Calculated properties

PBEsol at r2SCAN's lattice gives the carbon interstitial paired with the hydrogen interstitial (C(i)–H(i)) in c-Si (charge +1, Cs symmetry, local vibrational mode: the 2nd highest of 7, a bend or wag of H across its bond to C) a vibrational wavenumber in the harmonic approximation using a cell with 64 sites and a single k point of 1013 1/cm.
r2SCAN+rVV10 gives the band of the C-C stretch of CH bonded to two C (mixed with the bend of CH bonded to two C; the highest in wavenumber of 4 such; 2 modes per cell) at the reacting site after the step O-H* + SiPh(OMe)3 → O-SiPh(OMe)2* + MeOH on amorphous SiO2 with a surface OH density of 4.1 nm⁻² (1.5 nm² cell) (remark: such values missed their lab check in r2SCAN+rVV10; one small patch, and a learned potential made the glass; the product may have lower forms) an intensity-weighted centroid of the harmonic frequencies of 1622 1/cm and a harmonic frequency ω of the deuterated analog (D for H) of 1583 1/cm.